* homogeneous gas reaction in which Ru(CH$_2$CHCHCH$_2$)(CO)$_2$ oxidatively adds CH$_4$ to afford RuH(CH$_2$CHCHCH$_2$)(CH$_3$)(CO)$_2$: ωB97X-D3(BJ) singlet TS entropy with respect to the isolated reactants (step 1 of 2, 298 K, 1 bar) -94.7 J/(mol K), ZPE correction to the TS enthalpy relative to the isolated reactants (singlet surface, step 1 of 2) -1.9 kJ/mol
* protolytic elimination of HCl from W(NH$_2$)$_3$Cl$_3$ + NH$_3$ to form W(NH$_2$)$_4$Cl$_2$ in the gas phase: ωB97X-D3(BJ) (ωB97X-V for some structures) singlet TS entropy with respect to the isolated reactants (step 1 of 2, 298 K, 1 bar) -150.5 J/(mol K), ZPE correction to the TS enthalpy relative to the isolated reactants (singlet surface, step 1 of 2) 9.1 kJ/mol